DFT results

Task: estimate the DFT-r2SCAN result for Rh₃CuGa₆(0001) [P3m1].
Answer: surface energy 1.24 J/m2

Q: What does DFT-r2SCAN give for the (001) surface plane of Ca₂₄PdSn₃O₃₀(O₂) [P4mm] (remark: may be polar)?
A: The surface energy is 0.67 J/m2.

Task: estimate the DFT-r2SCAN result for the (201) surface of CaY4Cu4Zn [P4/m].
Answer: surface energy 1.18 J/m2

Q: What does DFT-r2SCAN give for the (110) surface of Mg2IrO4 [Imma] (remark: may be polar)?
A: The surface energy is 1.57 J/m2.